DFT results

At the MS1 level, a neutral V_H center (site 2 of 2) in CsH4AlO2F4 (C2/c, no. 15) (24-atom supercell, elemental reference states) (remark: doubtful: it includes the strain energy of another functional's geometry) shows a formation energy of 3.10 eV. According to LDA, a neutral V_Ni center in Ni6BSn2 (Fm-3m, no. 225) (36-atom supercell, elemental reference states) (remark: doubtful: it includes the strain energy of another functional's geometry) has a formation energy of 1.17 eV. At the SevenNet-l3i5 (machine-learned potential) level, a neutral Al_N center (site 1 of 3) in GaAlBN3 (Cc, no. 9) (36-atom supercell, elemental reference states) shows a formation energy of 7.62 eV. At the r2SCAN+D4 level, a neutral V_Zn center (next to 4 Se) in Mg2Zn2Se3Te (Cm, no. 8) (32-atom supercell, elemental reference states) (remark: doubtful: it includes the strain energy of another functional's geometry) shows a formation energy of 3.87 eV. According to PBEsol, a neutral Cu_i center in Bi2Se3 (dibismuth triselenide) (P-1, no. 2) (Bi-rich limit, 30-atom supercell) has a formation energy of 0.68 eV. At the PET-OMat-S (machine-learned potential) level, a neutral Mg_La center (site 2 of 4) in MgLa9Sn2 (P4/mmm, no. 123) (24-atom supercell, elemental reference states) shows a formation energy of 0.43 eV. According to PBEsol, a neutral Si vacancy in CoTi2Si2 (P4/mbm) (30-atom cell, from the pure elements) has a formation energy of 3.60 eV. At the r2SCAN+SOC level, a neutral Sn vacancy in Sc4Ru2GaSn (R-3m) (32-atom cell, from the pure elements) (remark: doubtful: it includes the strain energy of another functional's geometry) shows a formation energy of 1.36 eV.